Q: What does the mean of r²SCAN and BEEF-vdW give for O_ads on Co/Ru(0001) capped with one monolayer of Tc?
A: The O adsorption energy at 1/4 ML is -3.76 eV, the O adsorption energy from 1/4 to 1/2 ML is -3.44 eV, the O adsorption energy from 1/2 to 1 ML is -3.01 eV, the change in work function at 1/4 ML is 0.15 eV, the upright O vibration at 1/4 ML is 509 cm⁻¹ and the energy of swapping the top two layers under oxygen is 0.12 eV/atom.